Calculated properties

Cu2SiSe3 [Cc, monoclinic] / DFT-r2SCAN / E_f: -0.35 eV atom⁻¹
intermetallic Au8Cd [I4/mmm, tetragonal], (211) surface / DFT-r2SCAN (remark: perhaps lowered by a distortion) / surface energy σ: 0.91 J/m²
Ag2MnGeS4 [I-4] / DFT-HSE06 / calculated minimum direct band gap: 2.34 eV / calculated band gap in the presence of spin-orbit coupling: 2.33 eV / mass density: 4.35 g/cm³ / signed distance to the hull of all other phases (positive above): -9 meV/atom
intermetallic DyV2Ga4 [I4/mmm, tetragonal], (001) surface / DFT-r2SCAN / surface energy σ: 1.57 J/m²